Computed values

DFT-r2SCAN run on rhombohedral Bi1 Li5 (No. 166) finished: net spin moment = 0.00 μB/atom
r2SCAN+rVV10 run on triclinic ordered GeSe0.875S0.125 (No. 2) finished: net spin moment = 0.00 μB/atom
DFT-r2SCAN run on hexagonal Ir5 La1 (No. 191) finished: net spin moment = 0.00 μB/atom
DFT-HSE06 run on CuFeO3 (R-3) finished: net spin moment = 0.60 μB/atom
r2SCAN+rVV10 run on Ca2Sn3O8 (R-3m) finished: net spin moment = 0.00 μB/atom
DFT-r2SCAN run on C15 Laves phase BaPt2 finished: net spin moment = 0.00 μB/atom
r2SCAN+rVV10 run on ZrSn2Se4 (Pbam) finished: net spin moment = 0.00 μB/atom
r2SCAN+rVV10 run on Sc3Ni2Ga9 (Immm) finished: net spin moment = 0.00 μB/atom
DFT-r2SCAN run on hexagonal Bi2 Lu6 Ta1 (No. 189) finished: net spin moment = 0.00 μB/atom
DFT-r2SCAN run on trigonal In3 La9 O2 (No. 164) finished: net spin moment = 0.00 μB/atom
DFT-r2SCAN run on Hf2Ta2Al3 (P6/mmm) finished: net spin moment = 0.00 μB/atom
r2SCAN+rVV10 run on AuAl15Bi8As8 (C2) finished: net spin moment = 0.00 μB/atom
r2SCAN+rVV10 run on tetragonal Ca1 Ge1 N1 (No. 129) finished: net spin moment = 0.00 μB/atom
DFT-r2SCAN run on orthorhombic O3 Rb2 Ti1 (No. 64) finished: net spin moment = 0.00 μB/atom
DFT-r2SCAN run on HfPd6Sn (P4/mmm) finished: net spin moment = 0.00 μB/atom
DFT-r2SCAN run on tetragonal Li2 O1 Sb2 Ti2 (No. 139) finished: net spin moment = 0.00 μB/atom